DFT results

PBEsol gives a slab cut parallel to the (10-10) plane of MgNY3 (about 8 Å thick ({211} on the underlying cubic axes), with La for the outermost Y) a mean nearest-neighbour (NN) spacing of 2.421 Å, a thickness d from the bottommost to the topmost atom of 8.095 Å and a substituent–host NN distance in the slab of 2.094 Å.
r²SCAN predicts that Cu3Ga3Pd(0001) surface (space group P6_3/m) (10.4 Å film) has a mean nearest-neighbour (NN) spacing of 2.565 Å, a film thickness (nucleus to nucleus) of 8.755 Å and a separation of the closest pair of atoms of 2.523 Å.
r²SCAN predicts that ditantalum silicide(1 0 0) surface (space group I4/mcm) (15.3 Å film) has a mean nearest-neighbour (NN) spacing of 2.587 Å, a film thickness (nucleus to nucleus) of 13.68 Å and a separation of the closest pair of atoms of 2.522 Å.
r²SCAN gives Au2BaMg5(1 0 0) surface (space group Immm) (10.8 Å film) a mean nearest-neighbour (NN) spacing of 2.821 Å, a film thickness (nucleus to nucleus) of 8.931 Å and a separation of the closest pair of atoms of 2.658 Å.
r2SCAN+D3(BJ) predicts that a sheet of Hf3Zr2S2Se8 (space group Cm) (2 layers) has a mean nearest-neighbour (NN) spacing of 2.621 Å, a thickness d from the bottommost to the topmost atom of 9.412 Å and a mean interlayer d-spacing of 6.179 Å.
r²SCAN gives the (100) surface of PtIn5 (space group P21/m) (8.3 Å film) a mean nearest-neighbour (NN) spacing of 2.798 Å, a film thickness (nucleus to nucleus) of 8.301 Å and a separation of the closest pair of atoms of 2.647 Å.
PBEsol gives a slab cut parallel to the (010) plane of C6Hf5Sc (about 10 Å thick ({110} on the underlying cubic axes), with Zr for the outermost Hf) a mean nearest-neighbour (NN) spacing of 2.225 Å, a thickness d from the bottommost to the topmost atom of 8.031 Å and a substituent–host NN distance in the slab of 2.179 Å.
r²SCAN predicts that mercury(II) sulfide(0 0 1) surface (space group Pmmn) (12.4 Å film) has a mean nearest-neighbour (NN) spacing of 2.447 Å, a film thickness (nucleus to nucleus) of 11.10 Å and a separation of the closest pair of atoms of 2.320 Å.